Q: What does ωB97M-V//ωB97X-D3(BJ) give for the gas-phase dissociation Te(SiMe3)Cl⁺ → Te(SiMe3)⁺ + Cl (remark: not checked against measurements)?
A: The reaction energy for dissociation at 0 K is 2.62 eV.

Task: estimate the PBEsol result for the band of the Mo-N stretch of N bonded to two Al and Mo (one mode per cell) at the reacting site after the step MoO2Cl2 → MoO2Cl* + Cl* on bare AlN(10-10) (0.9 nm² cell) (remark: the product may have lower forms).
Answer: vibrational frequency in the harmonic approximation 893 cm⁻¹

Q: What does PBE0-D3(BJ)//ωB97X-D3(BJ) give for the gas-phase dissociative electron attachment e⁻ + InCl2(OtBu) → InCl(OtBu)⁻ + Cl (remark: not checked against measurements)?
A: The thermodynamic energy threshold E_thr at 0 K is 0.79 eV.

Task: estimate the RPBE on rescaled PBEsol geometries result for a free-standing 0.43 nm thick (10-10) film of Co (space group P63/mmc) (4 atomic layers, both faces Co-terminated and cut 0.71 Å above the next layer, 300 K, current along [1-210]) (remark: not checked against measurements).
Answer: ballistic conductance per unit width 8.08 G₀/nm, Sharvin conductance per unit area 1.44 ×10¹⁵ S/m², (G_bal/A)/(G_bal/A)_bulk 1.35, σ/σ_bulk in the constant relaxation time approximation with τ = τ_bulk 1.36 and majority-spin fraction of the ballistic conductance 40 %